First-principles data

## Si-for-C substitution in the near-interface region of SiO2 on polar-oriented 4H-SiC, interface 1: SiO2 on Si-face 4H-SiC(0001), depth in SiC: 6.4 Å, nearest neighbors of site: 4 Si
DFT-HSE06 results
remark: one site in one model; this method missed its lab check
effective correlation energy U (charge +1): 0.56 eV

## O_i in a melt-quenched a-InGaZnO4 model, dT/dt = -3 K/ps during the quench, at a site where it rests at charge 0 as a peroxide ion, with O bonded to Ga at 1.89 Å, Zn at 2.01 Å, Ga at 2.27 Å, and O bonded to Ga at 1.96 Å, Zn at 2.26 Å
DD-PBE0 results
remark: a learned potential made the glass; not checked against measurements, and a related check on crystals missed; a single hole may be bound too weakly; one site in one model
effective correlation energy U: 0.10 eV

## N_O in amorphous In-Ga oxide (In:Ga = 1:5), 3-fold O site, pre-defect distances 1.87/1.89 Å to Ga and 2.13 Å to In
HISS results
remark: a learned potential made the glass; not checked against measurements, and a related check on crystals missed; a single hole may be bound too weakly; one site in one model
effective correlation energy U: -0.10 eV

## nitrided SiO2 on Si(001), Si dangling bond (backed by three Si, a centre of the Pb family) near the interface, 1.0 Å into the Si from interface 1
DFT-HSE06 results
remark: one site in one model; this method failed its lab check
effective correlation energy U (charge 0): 1.27 eV